{"compound": "a-InGaZnO4 (cooling rate 270 K/ps)", "system": "O atom (neighbours Zn at 1.92 Å (which has 4 O), Ga at 1.99 Å (5 O), In at 2.05 Å (4 O), Zn at 2.14 Å (5 O); 1.76 Å from the defect) at an O vacancy (charge +2; the missing O was bonded to 2 In and 2 Zn; nearest metals Zn at 1.6 Å, Zn at 1.9 Å, In at 2.5 Å, In at 2.6 Å and Ga at 3.0 Å)", "method": "HSE06 ΔSCF on r²SCAN geometries", "remark": "not checked against measurements; a learned potential made the glass; includes a lasting rearrangement of the glass; without the cell's charged background, about 0.2 eV higher per unit of positive charge", "oxygen 1s core-level binding energy minus its mean value in the film without defects [eV]": 0.33}
{"compound": "gaseous CHCl", "system": "name: chloromethylene", "method": "binary-encounter-Bethe (BEB) theory on Hartree-Fock orbitals with an ωB97M-V threshold", "remark": "not checked against measurements; a ground state's spin is unsure", "total ionisation cross section σ_ion for 10 eV electrons [Å²]": 0.0293, "total ionisation cross section σ_ion for 12 eV electrons [Å²]": 0.311, "total ionisation cross section σ_ion for 15 eV electrons [Å²]": 0.815, "total ionisation cross section σ_ion for 20 eV electrons [Å²]": 2.05, "total ionisation cross section σ_ion for 30 eV electrons [Å²]": 3.80, "total ionisation cross section σ_ion for 50 eV electrons [Å²]": 5.21}
{"compound": "pristine m-HfO2(-111)", "system": "ordered monolayer of the phosphonic acid C6H6F9O3P (R-PO(OH)2 → RPO3H* + H*, R = 1H,1H,2H,2H-perfluorohexyl, H* on a surface anion), areal density 3.44 nm⁻², 3-molecule supercell", "method": "optB88-vdW on rev-vdW-DF2 geometries", "remark": "not checked against measurements", "energy of reaction per attached molecule starting from the unfunctionalised substrate and the gas (negative if downhill) [eV]": -3.99}
{"compound": "an N dangling bond (backed by two Si) near the interface of SiO2 on Si3N4", "system": "6.0 Å into the amorphous Si3N4 from interface 2", "method": "r²SCAN", "remark": "one site in one model; shallow levels aren't counted", "preferred charge state for a Fermi level at the valence band top of amorphous Si3N4 [e]": 0.00, "equilibrium defect charge in the n-type limit, EF = EC of amorphous Si3N4 [e]": -1}
{"compound": "Ru on Ni's site in amorphous Ni55W45", "system": "mean over sites", "method": "PBEsol on r²SCAN geometries", "remark": "not checked against measurements; a learned potential made the glass; sites were chosen for an easy hop of the host's atom", "E_bind to an adjacent Ni vacancy (> 0 for attraction) [eV]": -0.03}
{"compound": "In-Ga-Zn oxide (amorphous, 1:1:2 metal atomic ratio)", "system": "O atom (bonded to 1 In, 1 Ga and 1 Zn; 2.53 Å from the defect) at an O vacancy (charge +2; the missing O was bonded to 1 In, 1 Ga and 2 Zn; nearest metals Zn at 2.4 Å, Zn at 2.4 Å, Ga at 2.6 Å, Zn at 3.3 Å and Ga at 3.4 Å)", "method": "r²SCAN", "remark": "such values missed their lab check; a learned potential made the glass; includes a lasting rearrangement of the glass", "¹⁷O quadrupolar coupling constant C_Q [MHz]": 5.28, "quadrupole asymmetry parameter η": 0.56}
{"compound": "dried amorphous SiO2, with strained, exposed Si and 1.4 free OH per nm²", "system": "C atom (in C8H11O2Si; bonded to 2 C and Si) of reacted SiPh(OMe)3 (split into C8H11O2Si (on O) and CH3O (on Si)), coverage 0.69 per nm²", "method": "PBEsol ΔSCF on r²SCAN+rVV10 geometries", "remark": "not checked against measurements; one small patch, and a learned potential made the glass; the surface is metastable, as it has a lower form; other products may be lower", "core-level C 1s binding-energy shift (relative to C bonded to 2 C and Si in gaseous SiPh(OMe)3) [eV]": -0.57}
{"compound": "RuAl (CsCl structure) Σ3 (111)[1-10] STGB containing Mn substituted for Ru", "system": "solute coverage 1.62 atoms/nm²", "method": "GGA-PBEsol", "remark": "not checked against measurements", "segregation energy from the same sort of site in bulk RuAl (negative if bound) at the most stable site [eV]": -0.32}
{"compound": "the reaction acac* + CH3OH* → Hacac* + CH3O* on Ni(111)", "system": "Hacac: acetylacetone (enol), acac: acetylacetonate", "method": "r²SCAN+rVV10//rev-vdW-DF2", "remark": "the same calculation in rev-vdW-DF2 missed its lab check", "Ea relative to separately adsorbed reactants [eV]": 0.15}
{"compound": "Al3Li", "space_group": "Pm-3m, cubic", "method": "GGA-PBEsol", "remark": "not checked against measurements", "energy of formation of a Schottky defect per formula unit in the dilute limit [eV]": 3.58, "energy to form two complementary antisites, unbound and far apart [eV]": 0.50, "EFP(Al) for a non-interacting vacancy and interstitial [eV]": 3.53, "EFP(Li) for a non-interacting vacancy and interstitial [eV]": 2.62}
{"compound": "Si28B6P4O75 glass (a borophosphosilicate with Si, B and P in the atomic proportions 14:3:2)", "system": "reaction P-O + H2O → P-OH + H-O of one molecule with one P-O bond, single representative site, bond length 1.57 Å, bond angle 127° at the leaving O, nearest neighbors 4 O for the attacked P and 1 P and 1 Si for the leaving O", "method": "PBE0-D3(BJ) on r²SCAN+rVV10 geometries", "remark": "not checked against measurements; the glass is a bond-switching model; other bonds change too", "encounter complex energy relative to the infinitely separated molecule and glass [eV]": -0.35}
{"compound": "gaseous [(TaF5)2]⁻", "system": "doublet, anion of: tantalum pentafluoride dimer", "method": "ωB97X-D3(BJ)", "zero-point vibrational energy [eV]": 0.599}
{"compound": "gas-phase reaction CHICO → CHCO + I", "method": "r²SCAN-D4//PBE0-D3(BJ)", "reaction enthalpy at 298 K [kJ/mol]": 209.8}
{"compound": "ScAl7N8", "space_group": "Cm, monoclinic", "system": "Fe_Sc defect, alloy with ordered site occupancies", "method": "HSE06", "nearest-neighbour distance dNN of Fe (neighbour: N), charge -1 [Å]": 2.02, "off-center distance of the Fe dopant, charge state -1 [Å]": 0.06}
{"compound": "B4 ZnO", "system": "Cu_Zn defect, charge +1, spin 1, about C1 symmetry, nucleus: Zn with 4 O at 1.95 to 2.04 Å, 3.27 Å from the atom with the most spin", "method": "DD-PBE0 on HSE06 geometries", "⁶⁷Zn electric quadrupole coupling e²qQ/h [MHz]": 12.1, "site spin magnetisation (Voronoi-cell integration) [electrons]": 0.005}
{"compound": "polar Pca2_1 Hf0.5Zr0.5O2(001) slab between the (110) faces of two tungsten electrodes shorted together", "system": "bcc W strained to fit an ordered-alloy film of 8 cation layers, sharp interfaces, single domain, P defined relative to cubic fluorite, top-electrode interface with 100% Y substitution in the outermost cation layer and 1/2 O removed per substituent, poled toward the top electrode", "method": "r²SCAN+rVV10", "remark": "not checked against measurements", "out-of-plane polarization Pz of the film's central structure, evaluated at zero field with cubic fluorite as the reference [μC/cm²]": 49.8, "electric displacement field at the center of the film [μC/cm²]": 48.8, "out-of-plane lattice strain in the center of the film relative to bulk under the same in-plane strain [%]": 0.2, "bulk value of the average out-of-plane cation–anion polar shift [Å]": 0.29}